Calculated properties

Within PBEsol, Ta_V (site 4 of 5) in orthorhombic V₁₂AuSi₃ [No. 47] (1 in 24) is found to have a substitution energy of 0.37 eV.

Within PBEsol, Si substituting for N (next to 2 Ga and 2 In) in In2Ga2AlN5 [Cm] (1 in 25) is found to have a substitution energy of 4.47 eV.

W substituting for Ti in D022 TiAl3 [I4/mmm] (1 in 9) was studied in SOGGA, where its substitution energy equals 0.82 eV.

Ga_Cu in chalcopyrite CuAlTe₂ (1 in 10) was studied in r²SCAN+D3(BJ) (remark: doubtful: it includes the strain energy of another functional's geometry), where its substitution energy equals 1.53 eV.

Within r2SCAN, C substituting for P in Al6N5P [P31m] (1 in 6) is found to have a substitution energy of 2.02 eV.

Within HSE06, Rb_Sr in orthorhombic SrSnO₃ [No. 74] (1 in 6) (remark: doubtful: it includes the strain energy of another functional's geometry) is found to have a substitution energy of 6.11 eV.

Within HSE06, Ir_Ti in orthorhombic BaTiO₃ (1 in 6) is found to have a substitution energy of 7.96 eV.

Within SevenNet-l3i5 (machine-learned potential), I_Te in tetragonal GaSiTe₄ [No. 82] (1 in 20) (remark: doubtful: it relaxed to a cell whose proportions differ from the given one's by over 8%) is found to have a substitution energy of -0.44 eV.

Fe_Cu (site 2 of 3) in orthorhombic Ca₂Cu₄AlGe₃ [No. 21] (1 in 12) was studied in PBEsol, where its substitution energy equals 0.23 eV.

Within TM, Al_Ag in cubic PtAg₃ [No. 221] (1 in 24) (remark: doubtful: it includes the strain energy of another functional's geometry) is found to have a substitution energy of -1.63 eV.

Within HSE06, Hf_W (site 1 of 2) in orthorhombic TiTaW₂Co₁₂ [No. 38] (1 in 4) is found to have a substitution energy of -1.39 eV.

Within PBEsol, As_Si (site 1 of 3) in orthorhombic Sr₄GaSi₃ [No. 25] (1 in 12) is found to have a substitution energy of -0.71 eV.

Fe substituting for Si in monoclinic Cu2SiS3 [Cc] (1 in 6) was studied in LDA (remark: doubtful: it includes the strain energy of another functional's geometry), where its substitution energy equals 1.31 eV.

Al_Ga in monoclinic AgCd₂GaS₂Se₂ [No. 6] (1 in 4) was studied in LDA (remark: doubtful: it includes the strain energy of another functional's geometry), where its substitution energy equals -0.82 eV.

Within PET-OMAD-S (machine-learned potential), Cd_Cu in wurtz-stannite MgCu₂SiS₄ (1 in 8) is found to have a substitution energy of 0.26 eV.

W_Ta in rhombohedral NaBi₂TaO₆ [No. 146] (1 in 4) was studied in r2SCAN (remark: doubtful: the run may have ended in a false, metastable or unconverged electronic or spin state), where its substitution energy equals 3.90 eV.

Within PBEsol, Cl_S in rhombohedral Y₄SeS₂ [No. 166] (1 in 8) is found to have a substitution energy of 1.60 eV.

Within HSE06, Te_S (next to 4 Bi) in monoclinic CsCuBi₂S₄ [No. 11] (1 in 16) (remark: doubtful: the cells may differ in a second way, such as a distortion that only some of them made, so their differences needn't come from the stated change) is found to have a substitution energy of 0.27 eV.

Zn_Mg in orthorhombic Mg₂Ag₅Cu [No. 55] (1 in 8) was studied in vdW-DF3-opt2 (remark: doubtful: it includes the strain energy of another functional's geometry), where its substitution energy equals 0.51 eV.

Within PBEsol, Ni_Au (next to 6 Sb) in cubic Au₄GeSb₃ [No. 221] (1 in 16) (remark: doubtful) is found to have a substitution energy of -0.16 eV.

Within r²SCAN+rVV10, Au_Ni (next to 6 Al and 6 Ni) in orthorhombic Ni₅Al₃ [No. 65] (1 in 20) is found to have a substitution energy of 0.80 eV.

Within vdW-DF, Bi substituting for Ge (next to 2 Ge, 5 Hf and 4 Mo) in Hf5Mo5Ge6 [P321] (1 in 12) (remark: doubtful: it includes the strain energy of another functional's geometry) is found to have a substitution energy of 2.50 eV.

Within PET-OMat-S (machine-learned potential), As_Sc in thortveitite (Sc₂Si₂O₇) [No. 12] (1 in 8) is found to have a substitution energy of 7.24 eV.

Within HSE06, Cl_Se in rhombohedral Y₂TeSe [No. 160] (1 in 7) is found to have a substitution energy of 1.88 eV.